Simulation summary

Formula & Space group & System & Theory & Remark & Result \\
\hline
ZrSiO$_{4}$ & I4$_{1}$/amd, tetragonal & $\mathrm{F_{O}}$-$\mathrm{Y_{Zr}}$ complex, ground-state structure at each charge state q & HSE06 hybrid DFT & the supercell may bias an open shell's anisotropy; a charge isn't stable at this strain; not checked against measurements & change in defect formation energy at -2% biaxial strain in the (001) plane for charge state +1, with the Fermi level at the VBM 311 meV \\
the reaction Co(tmeda)Cl2* → CoCl2* + tmeda* on Si-terminated CoSi2(111) precovered with 8.1 Cl per nm² & - & 1.49 nm² cell, tmeda: tetramethylethylenediamine & RPBE//rev-vdW-DF2 & the surface itself rearranges; only an estimate, as no saddle converged & transition-state energy relative to the adsorbed reactant 1.65 eV; TS energy vs. gas-phase reactant 1.53 eV \\